crystal, system, theory, remark, cant angle of the chains from the surface normal [deg]
clean GaN(101̄0), "ordered monolayer of the carboxylic acid C7H5F9O2 (R-COOH → RCOO* + H*, R = 1H,1H,2H,2H-perfluorohexyl, H* on a surface anion), Γ = 2.03 molecules nm⁻², 1/cell", rev-vdW-DF2, this kind of calculation missed its lab check; such tilts were far too large, 81